Q: What does DFT (r2SCAN) give for the (11-20) surface of ScPtSn [P63mc] (9.0 Å film)?
A: The surface energy is 1.43 J/m2.

Q: What does hybrid DFT (HSE06) give for Cd₅S₃SeTe (100) [#44] (8.5 Å film)?
A: The surface energy is 0.31 J/m2.

Task: estimate the hybrid DFT (HSE06) result for Fe₄Co₃PtNi₂ (010) [#38] (3.6 Å film) (remark: doubtful: it includes the strain energy of another functional's geometry).
Answer: surface energy 1.91 J/m2

Task: estimate the BLYP result for Au₂SnBi (112̄0) [#187] (8.9 Å film) (remark: doubtful: it includes the strain energy of another functional's geometry).
Answer: surface energy 0.24 J/m2

Q: What does DFT (r2SCAN) give for the (10-10) surface of PtAg5 [P-62m] (4.3 Å film)?
A: The surface energy is 1.08 J/m2.

Task: estimate the hybrid DFT (HSE06) result for Sr₂In₂O₅ (100) [#12] (19.2 Å film).
Answer: surface energy 0.57 J/m2

Q: What does SevenNet-0 (machine-learned potential) give for K₂Pd₃Se₄ (110) [#69] (10.9 Å film)?
A: The surface energy is 0.42 J/m2.

Task: estimate the MS0 result for the (100) surface of MgSe2 [C2/m] (9.2 Å film) (remark: doubtful).
Answer: surface energy 0.26 J/m2